First-principles data

Calculations on CaTlAlS₄ (space group Cmcm) with DFT-PBEsol yield a formation energy of -1.03 eV per atom. Calculations on IrSiGe (space group Pmn2₁) with HSE12s yield a calculated band gap of 0.00 eV. With DFT-r2SCAN, we obtain for CsMgN₃O₆ (space group R3) a lowest optical phonon at the zone centre (negative if imaginary) of 83.86 cm⁻¹, a mean electronic relative permittivity of 2.718, a long-wavelength refractive index (mean over directions) of 1.649 and a birefringence (extraordinary less ordinary index) of -0.041. With DFT-PBEsol, we obtain for Ru₂RhAl₃ (space group Cmmm) a formation energy of -0.81 eV per atom.